| Formula | Symmetry | Case | Functional | Remark | Result |
|---|---|---|---|---|---|
| cubic platinum dialuminide | Fm-3m | substrate-free layer, 0.79 nm thick, parallel to the (100) plane, 5 atomic planes, both outermost planes Al, [011] transport at 300 K | DFT-r2SCAN | not checked against measurements | G_ball/W (ΔEF = -0.2 eV) 6.81 G₀/nm; G_ball/W (ΔEF = -0.1 eV) 6.96 G₀/nm; G_ball/W (ΔEF = +0.1 eV) 7.53 G₀/nm; G_ball/W (ΔEF = +0.2 eV) 7.44 G₀/nm |
| Re | P63/mmc | free-standing 1.12 nm thick (0001) film, 5 atomic layers, 300 K, current along [1-100] | PBEsol on rescaled r²SCAN geometries | not checked against measurements | G_ball/W (ΔEF = -0.2 eV) 18.0 G₀/nm; G_ball/W (ΔEF = -0.1 eV) 18.3 G₀/nm; G_ball/W (ΔEF = +0.1 eV) 19.1 G₀/nm; G_ball/W (ΔEF = +0.2 eV) 19.3 G₀/nm |
| TaN | Fm-3m | free-standing 2.92 nm thick (111) film, 23 atomic layers, both faces Ta-terminated, 300 K, current along [10-1] | PBEsol on rescaled r²SCAN geometries | not checked against measurements | width-normalized ballistic conductance 35.6 G₀/nm; ballistic Landauer conductance per cross-sectional area G/A 0.949 ×10¹⁵ S/m²; (G_bal/A)/(G_bal/A)_bulk 0.569; σ/σ_bulk in the constant relaxation time approximation with τ = τ_bulk 0.387 |